formula & symmetry & case & functional & remark & result \\
\hline
gaseous Rh(EtCp)(C2H4)2 & - & name: (ethylcyclopentadienyl)bis(ethylene)rhodium & ωB97X-D3(BJ) & - & Hirshfeld charge of the rhodium atom 0.36 e; EtCp ligand charge (Hirshfeld) -0.09 e; Hirshfeld charge on each ethylene ligand -0.14 e \\
CaPbZn & P63/mmc & r2SCAN-relaxed structure & r²SCAN + Boltzmann transport with a constant relaxation time & this method missed its lab check on Hall coefficients for a constant mean free path; the mean Hall coefficient's sign depends on the scattering that is assumed; so anisotropic that a polycrystal's value can lie far from the mean & ordinary low-field Hall coefficient RH for B ∥ a at 295 K (negative for electrons) 31.7 ×10⁻¹⁰ m³/C; ordinary Hall coefficient R0 in the low-field limit (T = 295 K, H ∥ c, negative for electrons) 101 ×10⁻¹⁰ m³/C; orientationally averaged weak-field ordinary Hall coefficient at 295 K 54.7 ×10⁻¹⁰ m³/C \\
CHCHC on the (111) surface of iridium & - & - & r²SCAN+rVV10//rev-vdW-DF2 & the same calculation in rev-vdW-DF2 missed its lab check & formation energy referenced to gas-phase CH4 and H2 3.10 eV \\
rock-salt magnesia & - & zinc substitutional on magnesium (ZnMg), ground-state structure at each charge state q & r2SCAN & one charge would lose its carrier to a band; not checked against measurements & (0/+1) charge transition level above the VBM -0.14 eV; pressure derivative of the (+1/0) level position above the valence-band maximum -1 meV/GPa; pressure coefficient of the energy separation from the (+1/0) level up to the CBM 62 meV/GPa \\